{"compound": "tetragonal Sc₅SiS₄ (110)", "space_group": "I4/m", "system": "17.5-Å-thick slab", "method": "DFT (PBEsol)", "work function [eV]": 2.8}
{"compound": "CsCl-type RuSi", "system": "vanadium-on-ruthenium substitution, site fraction 1/16", "method": "DFT (PBEsol)", "density of states within about 0.4 eV of the Fermi level [states/eV per atom]": 0.339}
{"compound": "YPdCd", "space_group": "P-62m", "method": "optPBE-vdW", "remark": "doubtful: it includes the strain energy of another functional's geometry", "formation energy [eV per atom]": -0.7}
{"compound": "monoclinic Sc₂C₃N₆", "space_group": "C2/m", "method": "r2SCAN meta-GGA", "lattice constant a [Å]": 13.62, "lattice constant b [Å]": 3.508, "lattice constant c [Å]": 5.062}
{"compound": "hexagonal Y₂Rh₃Si (10-10)", "space_group": "P6₃/mmc", "system": "9.5-Å-thick slab", "method": "r2SCAN meta-GGA", "mean distance to the nearest neighbour [Å]": 2.590, "distance between the film's outermost nuclei [Å]": 8.207, "shortest distance between two atoms [Å]": 2.437}
{"compound": "Sb2SeTe2", "system": "neutral Sb vacancy (next to 2 Se and 4 Te) in a sheet, 20-atom cell", "method": "r2SCAN meta-GGA", "height between the outermost atoms [Å]": 7.719, "mean outward shift of the defect site's first shell of neighbours [Å]": -0.219, "largest shift of a host atom [Å]": 1.725}
{"compound": "SrMg2PtIn", "space_group": "I4mm", "system": "(100) surface, 13.1 Å film", "method": "r2SCAN meta-GGA", "surface energy [J/m²]": 0.8}
{"compound": "monoclinic Cd₂SnO₄", "space_group": "C2/m", "system": "neutral cadmium antisite on the tin site, 28 atoms/cell", "method": "r2SCAN meta-GGA", "calculated widest gap near the Fermi level [eV]": 0.684, "calculated gap between filled and empty levels [eV]": 0.000}
{"compound": "double perovskite Sr₂IrCuO₆", "method": "MVS", "remark": "not the ground state; doubtful", "density of states within about 0.4 eV of the Fermi level [states/eV per atom]": 0.156, "spin polarisation near the Fermi level [%]": 54.13, "largest spin moment on one atom [μB]": 1.532}
{"compound": "In2Bi2SSeTe4", "space_group": "Cm", "method": "r²SCAN+D3(BJ)", "mean distance from In to its 4 nearest neighbours [Å]": 2.823, "mean distance from Bi to its 4 nearest neighbours [Å]": 2.974}
{"compound": "rhombohedral Cd₂ZnS₂Se", "space_group": "R3", "method": "HISS+SOC", "calculated widest gap near the Fermi level [eV]": 2.331, "calculated gap between filled and empty levels [eV]": 2.331}
{"compound": "cubic CdO", "space_group": "Fm-3m", "system": "tungsten-on-cadmium substitution, site fraction 1/16", "method": "r2SCAN meta-GGA", "substitution energy [eV]": 1.1}
{"compound": "Y₂O₃", "system": "(001)-oriented slab, thickness of about 13 Å, with substitution of the outermost Y by Gd", "method": "DFT (PBEsol)", "calculated band gap [eV]": 2.0}
{"compound": "Hf₂Si", "system": "(10-10)-oriented slab, approximately 12 Å thick", "method": "rev-vdW-DF2", "density of states within about 0.2 eV of the Fermi level [states/eV per atom]": 0.736}
{"compound": "Y2RuFeSi2", "space_group": "P-4m2", "system": "Ge substituting for Si, 1 in 8", "method": "DFT (PBEsol)", "density of states within about 0.4 eV of the Fermi level [states/eV per atom]": 0.863}
{"compound": "monoclinic Al₂Ge₂O₇", "space_group": "P2₁/c", "method": "r2SCAN meta-GGA", "calculated band gap [eV]": 4.2}